DFT results

Within GGA-PBEsol, Hf3Ti2CrN6 (Pm) is found to have a mass density of 10.37 g cm⁻³, a mean nearest-neighbour (NN) spacing of 2.119 Å, a cell length a of 5.352 Å, a b-axis lattice constant of 3.084 Å, a c-axis lattice parameter of 7.445 Å and a lattice angle β of the conventional cell of 90.07 deg.

Within GGA-PBEsol, Zn5SeTe4 (No. 160) is found to have an atomic volume of 26.8 A^3/atom.

A freestanding sheet of GeI2 was studied in CHGNet 0.3.0 (machine-learned potential) (remark: without LO-TO splitting), where its top zone-centre optical mode equals 107 1/cm.

Within GGA-PBE, InAu2Sb3 (No. 44) (at the lattice parameters of InGa2Sb3) is found to have a mean nearest-neighbour (NN) spacing of 2.711 Å and a ⟨d_NN⟩ (Au site, 4-fold coordination) of 2.687 Å.

ScGaAlN3 (No. 107) was studied in GGA-PBE, where its cell length a equals 3.079 Å, its c-axis lattice parameter equals 12.73 Å, its mass density equals 5.055 g cm⁻³ and its mean nearest-neighbour (NN) spacing equals 2.043 Å.

Within optB88-vdW, Cd4SeTe3 (No. 160) ((10-10) in-plane biaxial strain of +3%) (remark: doubtful: the gap is so narrow that the bands may be crossed or inverted) is found to have a calculated smallest direct gap of 0.097 eV.

Within GGA-PBEsol, Zr2NiZnAl2 (No. 12) (under biaxial strain of -3% in the (001) plane, other dimensions fixed) is found to have a mean nearest-neighbour (NN) spacing of 2.500 Å, a minimum distance from Zr to its nearest neighbors of 2.733 Å and a maximum first-shell Zr–neighbour separation r_max of 3.355 Å.

InGaP2 (No. 156) ((0001) in-plane biaxial strain of +1.2%) was studied in GGA-PBEsol, where its frequency of the lowest Γ-point optical mode (negative values denote imaginary frequencies) equals 60.15 1/cm.

Experiment gives Li3Sb (hexagonal, P63/mmc) a band gap of 1.0 eV (n-type photocathode). Within GW (G0W0@PBE), hexagonal Li3Sb (No. 194) (pressure: 1.5 GPa) is found to have a calculated band gap of 1.02 eV.

Within GGA-PBE, PbOsPAs (No. 156) is found to have a frequency of the lowest Γ-point optical mode (negative values denote imaginary frequencies) of 35.38 1/cm.

ZrWO5 (No. 25) was studied in PET-OMat-S (machine-learned potential), where its frequency of the lowest Γ-point optical mode (negative values denote imaginary frequencies) equals -142.1 1/cm.

MnFe2Ni3 (No. 12) ((100) in-plane biaxial strain of -0.5%) was studied in BLYP, where its DOS within ~0.4 eV of E_F equals 0.983 states/eV per atom, its degree of spin polarisation around E_F equals 3.84 % and its maximum atom-resolved spin moment equals 2.725 μB.